Simulation summary

Within the RPA on two polymorphs (on r²SCAN's orbitals), rock salt zirconium nitride (space group Fm-3m, No. 225) is found to have a RPA energy relative to the other polymorph of 14 meV per atom.
ilmenite-type lithium niobate (space group R-3, No. 148) was studied in the RPA on two polymorphs (on r²SCAN's orbitals), where its RPA energy relative to the other polymorph equals 38 meV per atom.